| Compound | System | Theory | Remark | Hafnium 4f7/2 core-electron binding energy shift (ΔCEBE) from the same level in the substrate [eV] |
|---|---|---|---|---|
| hydroxylated monoclinic HfO2(-111), with 2.3 terminal OH and 2.3 bridging OH per nm² | Hf atom (bonded to 10 C and 2 Cl, and to O of the surface) of intact adsorbed HfCp2Cl2, coverage 0.76 per nm² | PBEsol ΔSCF on r2SCAN+rVV10 geometries | its lab check passed, but had no case like this; less sure for a transition metal in a compound | 0.34 |